Computed values

According to r²SCAN+rVV10, Bi2/H-Si(111), with one H on every top Si atom (unreacted with the surface) (remark: this method missed its lab check) has an energy of the heaped or upright form less the flat-lying form of 0.05 eV.

According to HSE06+D3(BJ)//r²SCAN+rVV10, a 4-atom Rh cluster on α-cristobalite SiO2(101) at 4.9 F nm⁻² (unreacted with the surface) (remark: the same calculation in r2SCAN+rVV10 missed its lab check; rests on an intact structure that is metastable against reacting with the surface; the flat form isn't level) has an energy of the heaped or upright form less the flat-lying form of -0.17 eV.